Calculated properties

VASP (rev-vdW-DF2) predicts that ATO-type SiO2 at 355 K and 1.6 bar (20% Xe in Kr) has a selectivity S of 14.4. VASP (rev-vdW-DF2) gives STF-type SiGeO4 at 320 K and 4 bar (5% Cl2 in N2) a selectivity S of 118.